Simulation summary

PBEsol run on (100)-oriented Co₅Fe₂Ti surface [I4/mmm], 9.6 Å thick layer (remark: doubtful) finished: net magnetic moment = 1.43 μB per atom
BLYP run on (10-10)-oriented HfMnSb₂ surface [P-3m1], 3.4 Å thick layer finished: net magnetic moment = 0.76 μB per atom
LDA+U run on GdZnAsO [P4/nmm], (100) surface, 7.9 Å film finished: net magnetic moment = 1.75 μB per atom
SOGGA run on Mn₃NaO₆ [C2/m] finished: net magnetic moment = 0.80 μB per atom
PBEsol run on MnNiP [P4/nmm] finished: net magnetic moment = 0.67 μB per atom
HSE06 run on ordered VMo₀.₅W₀.₅O₅ [P-4] finished: net magnetic moment = 0.14 μB per atom
LDA run on (001)-oriented alpha-CrO₄Sr₂ surface, 6.3 Å thick layer finished: net magnetic moment = 0.26 μB per atom
PBEsol+D3(BJ) run on (111)-oriented Ge₃Pu surface [Pm-3m], 7.2 Å thick layer (remark: not the ground state) finished: net magnetic moment = 1.33 μB per atom